DFT results

When Al at the (11-24)[1-100] symmetric tilt grain boundary in hcp Ru (1.55 solute atoms per nm²) is calculated with RPBE (remark: the same calculation in r2SCAN missed its lab check), the segregation energy at the most stable site, relative to the most stable site in bulk Ru (negative = bound) is -0.51 eV.